RaCaPd2O6 (P3m1) by r2SCAN -> electron effective mass 2.64 m_e
Sc$_2$VAlN (P4/mmm, no. 123) by r2SCAN -> density of states within about 0.2 eV of the Fermi energy 0.501 states/eV per atom, spin polarization ratio near the Fermi energy -12.65 %, maximum site-projected spin moment 1.348 Bohr magnetons, unscreened plasma energy averaged over polarisation directions 3.272 eV, intraband plasma frequency ω$_p$ (E ∥ ab) 3.013 eV, ω$_p$ ∥ c 3.738 eV
InSn (P4/mmm, no. 123), P = 3 GPa by PBEsol -> cell length a 3.132 Å, unit-cell edge length c 5.051 Å, density 7.827 g/cc, average nearest-neighbor distance 3.132 Å, min. Sn–1NN distance 3.132 Å, maximum distance from Sn to its first-shell neighbors 3.359 Å
TiW4 (I4/m) by EAM (force field) -> volume per atom 16.2 Å3/atom